Within r2SCAN+rVV10, ordered InBr0.8Cl0.2 (R-3m) is found to have a principal component of the electric field gradient at the chlorine site of -0.86 ×10²¹ V/m², a Cl-site field-gradient asymmetry parameter of 0.00, a Cl quadrupolar coupling magnitude of 1.70 MHz and a highest ν_NQR(Cl) of 0.849 MHz.
the V-Cr-Ru compound V5CrRu4 (P4/mmm) was studied in r²SCAN, where its magnetization equals 0.21 T and its electron spin polarisation at εF equals 70 %.
Hg2GeSiP4 (I-4) was studied in GW (G₀W₀@r2SCAN), where its theoretical bandgap equals 1.4 eV.
Within r²SCAN, SrFe6Ge6 (P6/mmm) is found to have a ΔEf of -0.1 eV atom⁻¹.